Simulation summary

Q: What does HSE06 give for Be2GeSiN4 (space group I-4)?
A: The computed band gap is 4.7 eV.

Task: estimate the r2SCAN result for PdPtTe3 (space group R-3m).
Answer: computed band gap 0.0 eV

Task: estimate the HSE06+D3 result for HfSeS (space group P21/m).
Answer: computed band gap 1.2 eV

Q: What does r2SCAN give for BeZnGe2As4 (space group I-4)?
A: The computed band gap is 0.9 eV.